First-principles data

r2SCAN+U gives CaV4O9 (P4/n) a rms displacement at 298 K (Ca, c) of 0.085 Å, a rms displacement at 298 K (Ca, perpendicular to c) of 0.082 Å, a rms displacement at 298 K (V, c) of 0.085 Å, a rms displacement at 298 K (V, perpendicular to c) of 0.062 Å, a rms displacement at 298 K (O, c) of 0.097 Å and a rms displacement at 298 K (O, perpendicular to c) of 0.090 Å.

r2SCAN predicts that Na2CuF4 (P21/c) has a rms displacement at 298 K (F, a) of 0.116 Å, a rms displacement at 298 K (F, b) of 0.111 Å and a rms displacement at 298 K (F, c) of 0.112 Å.

r2SCAN+U predicts that K2Mn3V2O8(CO3) (P63/m) has a rms displacement at 298 K (K, c) of 0.106 Å, a rms displacement at 298 K (K, perpendicular to c) of 0.127 Å, a rms displacement at 298 K (Mn, c) of 0.091 Å, a rms displacement at 298 K (Mn, perpendicular to c) of 0.088 Å, a rms displacement at 298 K (V, c) of 0.069 Å and a rms displacement at 298 K (V, perpendicular to c) of 0.076 Å.

r2SCAN+U predicts that orthorhombic lutetium chromite has a rms displacement at 298 K (Lu, a) of 0.056 Å, a rms displacement at 298 K (Lu, b) of 0.067 Å, a rms displacement at 298 K (Lu, c) of 0.063 Å, a rms displacement at 298 K (Cr, a) of 0.052 Å, a rms displacement at 298 K (Cr, b) of 0.052 Å and a rms displacement at 298 K (Cr, c) of 0.053 Å.